| crystal | space group | case | method | result |
|---|---|---|---|---|
| TaFe₄Rh | F4̄3m, No. 216 | Ru_Fe center, 1 in 16 | DFT-HSE06 | density of electronic states g(E) within roughly 0.4 eV on either side of the Fermi level 0.519 states/eV per atom; spin polarization around the Fermi energy -36.90 %; total spin magnetic moment of the cell 41.51 μ_B; maximum local spin moment 2.935 μ_B |
| TaSn2 | Fddd | - | DFT-PBEsol | density of electronic states g(E) within roughly 0.4 eV on either side of the Fermi level 0.505 states/eV per atom |
| Y₃Ir₂NiAl₃ | P31m, No. 157 | V_Y⁰ center, 27-atom cell | MS-B86bl | density of electronic states g(E) within roughly 0.4 eV on either side of the Fermi level 0.601 states/eV per atom |
| D019 MoCo3 | P63/mmc | Mn substituting for Mo, 1 in 6 | DFT-PBEsol | density of electronic states g(E) within roughly 0.4 eV on either side of the Fermi level 1.079 states/eV per atom; spin polarization around the Fermi energy 13.77 %; total spin magnetic moment of the cell 6.016 μ_B; maximum local spin moment 1.850 μ_B |
| Ni₄Cu₃Al₇ | Amm2, No. 38 | Ge_Al center (site 2 of 7), 7.14% Ge | vdW-DF-cx | density of electronic states g(E) within roughly 0.4 eV on either side of the Fermi level 0.285 states/eV per atom |
| Au₂CuIn₂Sn | R3m, No. 160 | - | DFT-HSE06 | density of electronic states g(E) within roughly 0.4 eV on either side of the Fermi level 0.305 states/eV per atom |
| Ba₂LaRuS₃O₃ | Fmm2, No. 42 | - | SOGGA | density of electronic states g(E) within roughly 0.4 eV on either side of the Fermi level 0.392 states/eV per atom; spin polarization around the Fermi energy 6.30 %; maximum local spin moment 1.465 μ_B |
| HfTi₃Al₂C₂ | P3m1, No. 156 | - | MS1 | density of electronic states g(E) within roughly 0.4 eV on either side of the Fermi level 0.360 states/eV per atom |
| HfFe₅B₂ | Immm, No. 71 | - | DFT-PBEsol | density of electronic states g(E) within roughly 0.4 eV on either side of the Fermi level 0.699 states/eV per atom; spin polarization around the Fermi energy -22.53 %; maximum local spin moment 1.863 μ_B |
| Pt₃Au₁₂Ag | P4/mmm, No. 123 | Zn_Au center (site 4 of 5), 1 in 24 | DFT-r2SCAN | density of electronic states g(E) within roughly 0.4 eV on either side of the Fermi level 0.304 states/eV per atom |
| Fe₃PtB₄ | Imm2, No. 44 | - | DFT (LDA) | density of electronic states g(E) within roughly 0.4 eV on either side of the Fermi level 0.673 states/eV per atom; spin polarization around the Fermi energy -55.75 %; maximum local spin moment 1.242 μ_B |
| Au2Cu3InSn6 | R-3 | neutral Au-on-Cu antisite (next to 1 Au, 1 In and 6 Sn), 24-atom cell | rev-vdW-DF2 | density of electronic states g(E) within roughly 0.4 eV on either side of the Fermi level 0.376 states/eV per atom |
| Sr₃ZrAl₂O₉ | P3̄m1, No. 164 | V_O⁰ center (next to 1 Al and 1 Zr), 45-atom cell | r2SCAN+rVV10 | density of electronic states g(E) within roughly 0.4 eV on either side of the Fermi level 0.431 states/eV per atom |
| Ca₂ZnNAs | P4/mmm, No. 123 | P_As center, 12.5% P | OFR2 | density of electronic states g(E) within roughly 0.4 eV on either side of the Fermi level 0.109 states/eV per atom |
| Zr8Al2C3N3 | P-3m1 | neutral Al vacancy, 48-atom cell | DFT-HSE06 | density of electronic states g(E) within roughly 0.4 eV on either side of the Fermi level 0.280 states/eV per atom |
| SrYIr₄ | F4̄3m, No. 216 | - | optPBE-vdW | density of electronic states g(E) within roughly 0.4 eV on either side of the Fermi level 0.814 states/eV per atom |
| CeNi2Al3 | P6/mmm | K substituting for Ce, 1 in 6 | optB88-vdW | density of electronic states g(E) within roughly 0.4 eV on either side of the Fermi level 1.579 states/eV per atom |
| MgLa₄N | P1̄, No. 2 | O_N center, 1 in 6 | DFT-r2SCAN | density of electronic states g(E) within roughly 0.4 eV on either side of the Fermi level 0.995 states/eV per atom |
| Y₂Pd₅Si₂ | P4/mmm, No. 123 | - | HSEsol | density of electronic states g(E) within roughly 0.4 eV on either side of the Fermi level 0.257 states/eV per atom |
| CoNi₃GeSi₃ | R3, No. 146 | Sn_Ge center, 1 in 4 | DFT-PBEsol | density of electronic states g(E) within roughly 0.4 eV on either side of the Fermi level 0.374 states/eV per atom |
| Sc2HfPd3Ge3 | Amm2 | - | r2SCAN+SOC | density of electronic states g(E) within roughly 0.4 eV on either side of the Fermi level 0.509 states/eV per atom |
| ZrV₃Mo₂N₆ | P3m1, No. 156 | Cr_Mo center (site 1 of 2), 16.7% Cr | mBEEF | density of electronic states g(E) within roughly 0.4 eV on either side of the Fermi level 0.532 states/eV per atom |
| MnSnS₃ | P2₁/m, No. 11 | - | rev-vdW-DF2 | density of electronic states g(E) within roughly 0.4 eV on either side of the Fermi level 0.353 states/eV per atom; spin polarization around the Fermi energy -16.19 %; maximum local spin moment 3.750 μ_B |
| TiMo₂TaSi₄ | Pmm2, No. 25 | Mo_Ti⁰ center, 32-atom cell | DFT-HSE06 | density of electronic states g(E) within roughly 0.4 eV on either side of the Fermi level 0.376 states/eV per atom |
| BaSrZn₂ | P4/mmm, No. 123 | Sr_Ba⁰ center, 32-atom cell | DFT-r2SCAN | density of electronic states g(E) within roughly 0.4 eV on either side of the Fermi level 0.747 states/eV per atom |
| Ca₃Ag₄Al₇ | P1̄, No. 2 | V_Ag⁰ center (6-fold site), 28-atom cell | DFT-PBEsol | density of electronic states g(E) within roughly 0.4 eV on either side of the Fermi level 0.404 states/eV per atom |
| La₂Ni₃CuAs₄ | P4̄m2, No. 115 | - | DFT-HSE06 | density of electronic states g(E) within roughly 0.4 eV on either side of the Fermi level 0.274 states/eV per atom |
| Mg3HfNi4 | P4/mmm | neutral H interstitial, 32-atom cell | DFT (LDA) | density of electronic states g(E) within roughly 0.4 eV on either side of the Fermi level 0.580 states/eV per atom |
| Fe₂CoGe | F4̄3m, No. 216 | Zr_Co center, 1 in 8 | DFT-PBEsol | density of electronic states g(E) within roughly 0.4 eV on either side of the Fermi level 0.650 states/eV per atom; spin polarization around the Fermi energy -16.60 %; maximum local spin moment 2.672 μ_B |
| CrAl₃ | I4/mmm, No. 139 | Fe_Cr center, 1 in 8 | DFT-HSE06 | density of electronic states g(E) within roughly 0.4 eV on either side of the Fermi level 0.207 states/eV per atom; spin polarization around the Fermi energy -4.02 %; total spin magnetic moment of the cell 0.176 μ_B; maximum local spin moment 3.538 μ_B |
| Nb₄Pd₅ | I4/mmm, No. 139 | Pd_Nb⁰ center, 27-atom cell | DFT-PBEsol | density of electronic states g(E) within roughly 0.4 eV on either side of the Fermi level 0.828 states/eV per atom |
| Mg₄IrPdIn₂ | P6̄m2, No. 187 | V_Ir⁰ center, 32-atom cell | SG4 | density of electronic states g(E) within roughly 0.4 eV on either side of the Fermi level 0.421 states/eV per atom |